{"formula": "alpha-Al2O3", "sg": "R-3c", "case": "Al-site Co (Co_Al), charge -2, spin 1, about C3 symmetry, nucleus: O with 4 Al at 1.81 to 2.08 Å, 4.23 Å from the atom with the most spin, mean of 3 alike", "xc": "r2SCAN on HSE06 geometries", "remark": "the sign means little, as η is near 1", "e²qQ/h for ¹⁷O [MHz]": 2.08}
{"formula": "monoclinic HfO2", "sg": "P21/c", "case": "Hf-site In next to O-site N (In_Hf–N_O), charge -1, spin 1/2, on the O site with 3 Hf at a mean 2.08 Å, about C1 symmetry, nucleus: O with 4 Hf at 2.13 to 2.25 Å, 2.94 Å from the atom with the most spin", "xc": "r2SCAN on HSE06 geometries", "remark": "this charge is never the stable one", "e²qQ/h for ¹⁷O [MHz]": -0.68, "Voronoi atomic spin population ρ [electrons]": 0.016}